First-principles data

Within HSE06-D3(BJ)//r2SCAN+rVV10 with a ωB97M-V cluster correction, the reaction N-H* + N-Zr(NMe2)3* → (N)2Zr(NMe2)2* + HNMe2 (later ligand exchange; following N-H* + Zr(NMe2)4 → N-Zr(NMe2)3* + HNMe2; the grafted Zr is bonded to one NH and one NH2 of the surface) on β-Si3N4(0001) with 6.0 NH2 and 6.0 NH per nm² (1.50 nm² cell) (remark: not checked against measurements; may be largely strain) is found to have a ΔE_rxn (to separated products) of 0.64 eV, a reaction energy to the adsorbed products, before desorption of -0.09 eV and an energy required to desorb the gaseous product of 0.73 eV.
surface CoH(PF3)4 splitting into CoH(PF3)3 and PF3, all adsorbed, on Co/Si-terminated CoSi(100) precovered with 2.6 N(CH3)2 per nm² (lateral cell area: 1.56 nm²) was studied in optB88-vdW//rev-vdW-DF2 (remark: the same calculation in rev-vdW-DF2 missed its lab check on clean surfaces' barriers; it may split as it lands; only an estimate, as no saddle converged), where its reaction barrier measured from the adsorbed reactant equals 0.78 eV.
An ordered monolayer of the alcohol C8H18O (R-OH → RO* + H*, R = octyl, H* on a surface anion) on pristine AlN(10-10) (2-molecule cell, 4.32 molecules/nm²) was studied in rev-vdW-DF2, where its number of gauche torsions along the tails, N_g equals 0 per cell, its mean number of adsorbate–substrate bonds equals 1 per molecule and its average length of the bonds between the molecule's oxygen and surface aluminum equals 1.75 Å.
Within r2SCAN, Co replacing Ru at the coincidence heterointerface of RuAl(110) and the N-terminated (111) face of TiN (preferred site, area per solute 1.64 nm², surface cell ratio 13:21, relative rotation 11.3°, residual TiN strain 1.7% / -1.2%) (remark: an idealized interface, with no sites tried inside the TiN) is found to have a solute-to-nearest-N distance for the Co solute of 1.89 Å, a solute-to-nearest-Al distance for the Co solute of 2.48 Å, a Bader charge on the Co solute atom of -0.63 e, an on-site moment of the Co solute by Hirshfeld population analysis of 1.11 μB and a Voronoi polyhedral volume of the Co solute atom of 11.9 Å3.
the vapor-phase exchange reaction [Hf(N(CH3)2)4] + Al(CH3)3 → [Hf(N(CH3)2)3(CH3)] + [Al(N(CH3)2)(CH3)2] was studied in ωB97X-D3(BJ), where its r_Al–N (new bond in product 2) equals 1.78 Å, its Mayer bond index for the Al-N bond formed in the second product equals 1.14 and its Hirshfeld charge of the aluminum atom in the second product equals 0.57 e.
Within harmonic transition-state theory on RPBE//rev-vdW-DF2, the surface step MoO2Br2* + Si* → MoO2Br* + SiBr* on the Si-terminated tetragonal MoSi2(112) surface carrying 16.9 preadsorbed Si per nm² (lateral cell area: 1.24 nm²) (remark: the surface itself rearranges; the layer rearranges into a lower form than its reference; the layer has a lower arrangement that the search missed; may be too fast, as any rise to the separated fragments isn't counted) is found to have a log10 of the site-normalized forward rate constant in s⁻¹ at unit coverages, 200 °C of 6.0, a log10 of the site-normalized forward rate constant in s⁻¹ at unit coverages, 300 °C of 7.0 and a log10 of the site-normalized forward rate constant in s⁻¹ at unit coverages, 400 °C of 7.7.
Within PBEsol + Landauer transport, Ru substituting for Al at the Σ3 (111)[1-10] symmetric tilt grain boundary in CsCl-type NiAl (3.52 solute atoms per nm²) (remark: the same calculation in r2SCAN missed its lab check on pure metals' clean boundaries; may not be converged) is found to have an impurity-induced excess boundary resistance (resistance × area) of 0.212 fΩ m², a Sharvin-corrected specific resistance of 0.891 fΩ m², an average probability of electron reflection of 49.1 % and an area-normalized Landauer conductance of 0.5513 ×10¹⁵ S/m².
Within RPBE on r2SCAN geometries, ruthenium diffusion by exchange with a vacancy in cubic trinickel silicide (Ni3Si) (space group Pm-3m) (on the Ni sublattice, in a pair with one Ni vacancy) (remark: not checked against measurements; an upper bound; activation energies built on it missed their lab check) is found to have an E_m (3D) of 1.07 eV and a peak energy of the highest impurity–vacancy exchange step, measured from the most strongly bound impurity–vacancy pair of 1.03 eV.
A Ga_{Si}-C_{i} pair in 4H-silicon carbide (space group P6_3mc) (charge-state-specific ground-state geometry) was studied in HSE06 (remark: not checked against measurements), where its relaxation volume of the defect with charge +1, electron chemical potential at the VBM equals 14.9 Å3, its V_rel (q = +1, E_F = CBM) equals 15.2 Å3, its dΔE_f/dε for (001) in-plane biaxial strain (positive in tension), q = +1, ε_F = 0 at the VBM equals -323 meV/%, its rate of change of the formation energy with uniaxial-stress tensile strain along [100], q = +1, Fermi energy at the valence band edge, lowest value over orientations equals -135 meV/% and its maximum strain derivative of the defect formation energy over orientations, uniaxial tension along [100], charge state +1, Fermi level at the VBM equals -124 meV/%.
The band of the Si-O stretch of OH bonded to Hf and Si (one mode per cell) at the reacting site after the step O-HfBr3* + NH3 → O-HfBr2(NH2)* + HBr (earlier: HfBr4 binds at O-H and loses Br as HBr) on hydroxylated α-cristobalite SiO2(101) (single silanols, 4.9 OH/nm²) (A_cell = 1.6 nm²) was studied in r2SCAN+rVV10 (remark: such values missed their lab check in r2SCAN+rVV10; the product may have lower forms), where its band position (harmonic approximation) equals 830 cm-1 and its vibrational wavenumber in the harmonic approximation with hydrogen exchanged for deuterium equals 847 cm-1.
A Cu_{Zn}-N_{O} pair in B4 zinc oxide (charge +3, spin 1/2, about Cs symmetry, nucleus: Cu with 2 O at 1.81 Å and 1 N at 1.88 Å, part of the defect, 1.88 Å from the atom with the most spin) was studied in PBEsol on HSE06 geometries (remark: not checked against measurements; may be spin-contaminated), where its ⁶³Cu NQCC (eQV_zz/h) equals -70.0 MHz.
substoichiometric polar Pca2_1 HfO2 with uncompensated oxygen vacancies occupying 3.12% of the O sublattice (epitaxially constrained to the polar phase's 0% biaxially strained (111) plane, in its own most stable orientation, Hf32O62 cell) was studied in PBEsol (remark: not checked against measurements), where its energy above the polar Pca2_1 film equals 0.0 meV per formula unit.